First-principles data

1. orthorhombic LaCo4Ru in Cmmm: r²SCAN density 8.60 g/cm³, energy above competing phases 93 meV/atom, cohesive energy 4.84 eV/atom, states at Fermi level 0.74 per eV per atom
2. rhombohedral NiSc2SbO6 in R-3: r2SCAN+U+rVV10 density 4.90 g/cm³, energy above competing phases 84 meV/atom
3. L12 VPt3: r²SCAN density 17.83 g/cm³, energy above competing phases -22 meV/atom, cohesive energy 5.95 eV/atom, states at Fermi level 0.95 per eV per atom
4. hexagonal Ag4Se in P-6: r2SCAN+rVV10 density 8.57 g/cm³, energy above competing phases 166 meV/atom, cohesive energy 2.98 eV/atom, states at Fermi level 0.31 per eV per atom
5. monoclinic ZrB3 in C2/m: r²SCAN density 5.46 g/cm³, cohesive energy 6.75 eV/atom, states at Fermi level 0.119 per eV per atom
6. monoclinic niobium dinitride in C2/m: r²SCAN density 5.74 g/cm³, energy above competing phases 74 meV/atom, cohesive energy 6.22 eV/atom, states at Fermi level 0.02 per eV per atom
7. triclinic Sb2SiTe5 in P-1: r2SCAN+rVV10 density 5.79 g/cm³, energy above competing phases 12 meV/atom, cohesive energy 2.98 eV/atom, states at Fermi level 0.12 per eV per atom
8. orthorhombic Y3Co13Al2 in Cmmm: r²SCAN density 7.03 g/cm³, energy above competing phases 27 meV/atom, cohesive energy 4.68 eV/atom, states at Fermi level 0.59 per eV per atom
9. triclinic Cs4Cu3AuTe14Se2 in P1: r2SCAN+rVV10 density 5.77 g/cm³, energy above competing phases 30 meV/atom, cohesive energy 2.92 eV/atom
10. Mo9Si in P21/c: r²SCAN density 9.69 g/cm³, energy above competing phases 67 meV/atom, cohesive energy 5.60 eV/atom, states at Fermi level 0.46 per eV per atom
11. orthorhombic Sc2S5 in Imm2: r2SCAN+rVV10 density 3.00 g/cm³, energy above competing phases 148 meV/atom, cohesive energy 4.84 eV/atom, states at Fermi level 0.15 per eV per atom
12. tetragonal Ag2Th2N2TeSe in P4/nmm: r²SCAN density 9.01 g/cm³, energy above competing phases 23 meV/atom, cohesive energy 5.39 eV/atom
13. orthorhombic FeCoCu2Be3 in Cmcm: r²SCAN density 6.74 g/cm³, cohesive energy 4.18 eV/atom, states at Fermi level 0.329 per eV per atom
14. monoclinic Pd5Se in C2/m: r²SCAN density 11.00 g/cm³, energy above competing phases 48 meV/atom, cohesive energy 3.93 eV/atom, states at Fermi level 0.80 per eV per atom
15. monoclinic Ga3P4 in Cm: r2SCAN+rVV10 density 3.99 g/cm³, energy above competing phases 32 meV/atom, cohesive energy 3.73 eV/atom, states at Fermi level 0.00 per eV per atom
16. cubic Ba2CaMoO6 in Fm-3m: r²SCAN density 5.70 g/cm³, energy above competing phases -46 meV/atom, cohesive energy 5.83 eV/atom